Task: estimate the PBEsol+SOC result for Co2MnFe (P4/mmm).
Answer: N(E) within ~0.4 eV of EF 0.677 states/eV per atom, highest spin moment of any atom 2.914 μB and maximum on-site orbital magnetic moment (absolute value) 0.063 μB